First-principles data

vdW-DF3-opt2 gives HfTaZr (space group #107) (remark: doubtful: it includes the strain energy of another functional's geometry) a structural energy difference relative to the P3m1 form of 15.81 meV per atom.
SCAN predicts that PbHgSe2 (space group #62) (remark: doubtful: it includes the strain energy of another functional's geometry) has a structural energy difference relative to the P3m1 form of -6.21 meV per atom.
DFT-LDA gives hawleyite (CdS) a structural energy difference relative to the P3m1 form of -0.94 meV per atom.
r2SCAN+SOC predicts that zinc-blende Si0.5Sn0.5 has a structural energy difference relative to the P3m1 form of -7.95 meV per atom.
PET-OMat-S (machine-learned potential) predicts that HgS (space group #136) has a structural energy difference relative to the P3m1 form of 18.12 meV per atom.
GGA-PBEsol gives B3 MgS a structural energy difference relative to the P3m1 form of 2.31 meV per atom.
Tersoff (force field) predicts that 4H-SiC (started as P63mc) has a structural energy difference relative to the P3m1 form of 0.00 meV per atom.
r²SCAN predicts that AuPbBi (space group #216) (remark: doubtful) has a structural energy difference relative to the P3m1 form of -13.65 meV per atom.
LDA+U gives CuSbF6 (space group #148) (remark: doubtful: it includes the strain energy of another functional's geometry) a structural energy difference relative to the P3m1 form of -111.6 meV per atom.
GGA-PBEsol gives 15R-ZnS (space group R3m) a structural energy difference relative to the P3m1 form of 0.54 meV per atom.